compound & symmetry & method & θD from the mean sound velocity [K] \\
\hline
intermetallic RuIrGa2 & #123 & r²SCAN & 397.5 \\
CdB2TiO6 & #148 & HSE06 & 592.5 \\
Cs2K2ZnAs2 & R-3m & GGA-PBEsol & 143.1 \\
RhCu5 & Cmmm & HSE06 & 323.0 \\
MoAl & P4/nmm & GGA-PBEsol & 527.3 \\
rubidium potassium cadmium telluride (RbKCdTe2) & #119 & GGA-PBEsol & 104.0 \\
cesium thallium iodide (CsTl2I3) & #164 & GGA-PBEsol & 97.22 \\
Sr2AuP & R-3m & PET-OMAD-S (machine-learned potential) & 207.1 \\